{"compound": "Ni5Ge3", "space_group": "Cmmm", "method": "DFT (PBEsol)", "V/N [Å3/atom]": 11.7}
{"compound": "BiS2", "space_group": "Pa-3", "method": "DFT-LDA", "remark": "doubtful: it includes the strain energy of another functional's geometry", "energy difference ΔE with respect to the C2/m phase [meV/atom]": 290.1}
{"compound": "zinc indium sulfide", "system": "sheet", "method": "MS2", "remark": "doubtful", "workfunction [eV]": 6.66}
{"compound": "As2SbTe2S", "space_group": "P-3m1", "method": "DFT (PBE)", "formation enthalpy [eV/atom]": 0.15}
{"compound": "Zr2NSe", "space_group": "R-3m, No. 166", "method": "DFT (PBEsol)", "formation enthalpy [eV/atom]": -1.59}
{"compound": "klockmannite copper(II) selenide", "space_group": "P63/mmc, No. 194", "method": "r2SCAN meta-GGA", "a [Å]": 3.987, "length of lattice vector c [Å]": 17.35, "ρ [g/cc]": 5.946, "mean nearest-neighbour distance [Å]": 2.365, "experiment": "a = 3.94, c = 17.26 Å (hexagonal), density = 6.12 g/cm³ (klockmannite, from lattice constants, X-ray)"}
{"compound": "SnSSe", "system": "sheet, on the lattice of PtSSe", "method": "HSE06 hybrid DFT", "remark": "doubtful", "electron affinity (EA) [eV]": 4.99}
{"compound": "RuNiGe2", "space_group": "P4/mmm, No. 123", "system": "biaxially strained by -1.5% in the (001) plane", "method": "DFT (PBEsol)", "mean density of states in a window of roughly ±0.2 eV centred on EF [states/eV per atom]": 0.480}